Computed values

the SeZn (11-20) surface (R3m) (t_film = 10.0 Å) was studied in r²SCAN, where its electron affinity χ equals 3.57 eV. As measured, SeZn (F-43m) has an electron affinity of 4.1 eV.
Ga substituting for Mn in K6MnTe4 (P63mc) (1 in every 4 substituted) was studied in PBEsol+DMFT, where its largest paramagnetic-state d-shell local moment at long times equals 4.818 μ_B and its maximum instantaneous local moment of a d shell equals 4.837 μ_B.
the Hf5Ru4V (110) surface (P4/mmm) (t_film = 6.8 Å) was studied in r²SCAN, where its density of states N(E) averaged over approximately E_F ± 0.2 eV equals 0.660 states/eV per atom, its spin polarisation near the Fermi level equals -6.71 % and its largest single-site spin moment (m_max) equals 2.723 μ_B.
the Ag4PdZn5 (101) surface (P4/mmm) (t_film = 9.1 Å) was studied in GGA-PBEsol, where its calculated band gap E_g equals 0.00 eV.
Within GGA-PBEsol, Au6CrPd2 (C2/m) (remark: not the ground state) is found to have a volume of 16.1 Å3/atom.
Within r²SCAN, the BiCuO3 (100) surface (Pnma) (t_film = 9.9 Å) is found to have a vacuum work function of 5.40 eV.
Within GGA-PBEsol, the AgO2Pt (001) surface (P2/m) (t_film = 19.5 Å) is found to have a vacuum work function of 5.59 eV.
AlCu4Ga3Te8 (C2) was studied in SevenNet-0 (machine-learned potential), where its shear modulus (VRH average) equals 15.95 GPa, its aggregate Young's modulus Y (VRH) equals 43.10 GPa, its maximum zone-centre vibrational frequency of the computational cell equals 289.0 cm-1, its alloy formation enthalpy from the I-42d parent compounds CuGaTe2 and CuAlTe2 equals -1.723 meV per atom, its Poisson's ratio (Voigt–Reuss–Hill average) equals 0.351 and its longitudinal sound velocity v_l (polycrystalline) equals 3.524 km s⁻¹.
Within vdW-DF-C09, a neutral Ga-on-Mg antisite in MgPd2Ga (P4/mmm) (32-atom cell, from the pure elements) (remark: doubtful: it includes the strain energy of another functional's geometry) is found to have an E_form of 0.38 eV.
Within r²SCAN, Mo3NbTi2 (Amm2) is found to have an E_form of -0.12 eV per atom.
Ge substituting for N in Cl3La4NS3 (P63mc) (1 in every 4 substituted) was studied in r²SCAN, where its total spin moment per cell equals 1 μ_B and its largest single-site spin moment (m_max) equals 0.365 μ_B.
Within r²SCAN, Sn substituting for Mg in Ba2Ga7Mg (P-4m2) (1 in every 4 substituted) is found to have a substitutional energy of -0.08 eV.